Simulation summary

indium zinc oxide (amorphous, 1 In per 3 Zn), O atom (bonded to 1 In and 3 Zn; 3.35 Å from the defect) at interstitial H (charge -1; as a hydroxyl; nearest metals Zn at 2.4 Å, Zn at 2.4 Å, Zn at 2.7 Å, Zn at 2.8 Å and Zn at 2.9 Å)
functional: LAK on r2SCAN geometries
remark: such values missed their lab check; a learned potential made the glass; it may ionize in a larger cell; metals trap two of the electrons, and in HSE06 such forms are almost never as stable as charge +1; includes a lasting rearrangement of the glass
quadrupole coupling C_Q of ¹⁷O: 1.69 MHz

gallium zinc oxide (amorphous, 5 Ga per 1 Zn), Ga atom (bonded to 5 O; 3.99 Å from the defect) at interstitial H (charge -1; as H on metal; nearest metals Ga at 1.7 Å, Zn at 1.7 Å, Ga at 3.0 Å, Ga at 3.1 Å and Ga at 3.2 Å)
functional: LAK on r2SCAN geometries
remark: such values missed their lab check; a learned potential made the glass; usually not the lowest form at this charge; includes a lasting rearrangement of the glass
quadrupole coupling C_Q of ⁷¹Ga: 15.0 MHz

cobalt disilicide (CoSi2) (space group Fm-3m), bound F–vacancy pair, with the vacancy on the Co site,, F coordination: 2 Si, incl. E_f(V_Co) vs. elemental Co, F source: HF, H2 released
functional: PBEsol on rescaled r2SCAN geometries
remark: not checked against measurements
solution energy (without zero-point energy): 3.36 eV
solution energy (with zero-point energy from r2SCAN): 3.29 eV

bare (-111) surface of the monoclinic polymorph of HfO2, ordered monolayer of the phosphonic acid C7H9O3P (R-PO(OH)2 → RPO3H* + H*, R = benzyl, H* on a surface anion), coverage 2.29 molecules nm⁻², 1 per surface cell
functional: optB88-vdW on rev-vdW-DF2 geometries
remark: this kind of calculation missed its lab check; such changes were mostly too negative; protons moved, so the layer isn't quite the equation's product
change in work function on coating (the step in the vacuum level, with no band bending): -0.92 eV

boron nitride (BN) (space group F-43m), B-on-N antisite defect, charge 0, spin 1, about Cs symmetry, nucleus: N with 4 B at 1.56 to 1.57 Å, 2.53 Å from the atom with the most spin, mean of 2 alike
functional: HSE06
remark: the ground state is unsure
principal ¹⁴N hyperfine value (smallest in size): 3.29 MHz
principal ¹⁴N hyperfine value (middle in size): 3.56 MHz
principal ¹⁴N hyperfine value (largest in size): 7.88 MHz
core-polarization part of the isotropic ¹⁴N hyperfine coupling: -1.32 MHz

ordered Hf0.5Zr0.5O2 (space group Pc), complex formed by Mg at the Hf position and C at the O position, ordered alloy, ground-state structure in each charge state
functional: HSE06
remark: the supercell may bias an open shell's anisotropy; a charge isn't stable at this strain; not checked against measurements
change in formation energy at +2% biaxial strain in the (001) plane (charge -1, Fermi level at the valence band top): -61 meV

Rh(C2H4)2(acac) adsorbed on Rh(111) precovered with 1.3 acac per nm², 1.57 nm² cell, acac: acetylacetonate
functional: optB88-vdW//rev-vdW-DF2
remark: the same calculation in rev-vdW-DF2 missed its lab check on clean surfaces
adsorption energy (negative if bound): -2.42 eV

the product complex of the gas-phase protolysis Nb((CH3)3CN)(N(CH3)2)3 + CH3OH → Nb((CH3)3CN)(N(CH3)2)2(CH3O) + HN(CH3)2, singlet
functional: PW6B95-D3(BJ)//ωB97X-D3(BJ)
remark: not checked against measurements
enthalpy at 298 K relative to the separated reactants: -101.2 kJ/mol

protolysis reaction MoF5(g) + CH3CH(CH3)OH(g) → Mo(CH3CH(CH3)O)F4(g) + HF(g)
functional: ωB97X-D3(BJ)
activation entropy at 298 K and 1 bar (from separated reactants, doublet path): -189.8 J/(mol K)
zero-point contribution to the activation enthalpy (from separated reactants, doublet path): -3.4 kJ/mol

gallium zinc oxide (amorphous, 1 Ga per 1 Zn), Ga atom (bonded to 4 O; 3.26 Å from the defect) at an O vacancy (charge +2; the missing O was bonded to 2 Ga and 1 Zn; nearest metals Zn at 1.6 Å, Ga at 2.2 Å, Ga at 2.6 Å, Zn at 3.2 Å and Ga at 3.3 Å)
functional: r2SCAN
remark: such values missed their lab check; a learned potential made the glass; includes a lasting rearrangement of the glass
quadrupole coupling C_Q of ⁷¹Ga: 22.6 MHz
field-gradient asymmetry η: 0.28

bare rutile GeO2(110), ordered monolayer of the phosphonic acid C18H39O3P (R-PO(OH)2 → RPO3H* + H*, R = octadecyl, H* on a surface anion), coverage 4.2 molecules nm⁻², 3 per surface cell
functional: rev-vdW-DF2
remark: not checked against measurements; sensitive to the slab's thickness; not every molecule is bonded to the surface; protons moved, so the layer isn't quite the equation's product
reaction energy per molecule (from the uncoated surface and the gas, negative if favourable): -3.82 eV
reaction energy per area (from the uncoated surface and the gas, negative if favourable): -16.1 eV/nm²

4H-silicon carbide, complex formed by interstitial N and Ti at the Si position, minimum-energy configuration at every charge state
functional: HSE06
remark: the spin is unsure; a charge isn't stable at this strain; not checked against measurements
change in formation energy at +2% biaxial strain in the (001) plane (charge +1, Fermi level at the valence band top): -322 meV

gaseous RhOF, name: fluorooxorhodium
functional: binary-encounter-Bethe (BEB) theory on G0W0 levels//ωB97X-D3(BJ)
remark: not checked against measurements
peak total electron-impact ionization cross section: 8.47 Å²
electron energy at the peak of the ionization cross section: 95 eV

silica (SiO2), primary O recoil, α-quartz lattice, CN = 2 (Si), N_atoms = 180, T = 0 K, angle of recoil to [10-10] ≈ 3°, to an outward bond vector = 28°, impact parameter b = 0.8 Å for Si at 1.4 Å along the recoil direction, E_PKA = 35.7 eV, single run
functional: HSE06 on r2SCAN geometries
remark: not checked against measurements
energy stored in the relaxed damage: 5.62 eV

(0001)-oriented wurtzite Al0.75Y0.25N between short-circuited carbon-terminated TaC(111) electrodes, monodomain ordered-alloy ferroelectric (zigzag minority-cation chains) 8 cation layers thick, B1 TaC constrained to its in-plane lattice, abrupt interfaces
functional: LDA on r2SCAN+rVV10 geometries
remark: the same calculation in r2SCAN+rVV10 missed its lab check; the electrode is strained by up to 6.2%; includes any change in the interface's bonding
change in the electron barrier on polarization switching (pointing away from the electrode minus toward it): -0.82 eV

Al(N(CH3)2)(dmap) adsorbed on Al-terminated Ni2Al3(10-11), dmap: 1-dimethylamino-2-propoxide
functional: rev-vdW-DF2
net Bader charge on the adsorbate: -0.83 e
work function change on adsorption (one adsorbate per 1.93 nm²): -1.32 eV
highest harmonic wavenumber of the adsorbate: 3046 cm-1